| formula | case | theory | remark | Al 2p3/2 binding energy (referenced to the vacuum level of the adsorbate-free surface, calibrated to one measured line) [eV] |
|---|---|---|---|---|
| hydroxylated α-Al₂O₃(11̄02) surface with 4.1 terminal and 4.1 bridging OH groups per nm² | surface Al atom (bonded to 5 O, and to Cl of the adsorbate; 1.6 Å below the adsorbate-free surface's top heavy atom) beside reacted SiMe3Cl (split into C3H9Si (on O) and Cl (on Al)), surface coverage 0.82 nm⁻² | r²SCAN ΔSCF on r²SCAN+rVV10 geometries | its lab check passed, but had no case like this; its calibration, in a metal, may not carry over; other products may be lower | 79.21 |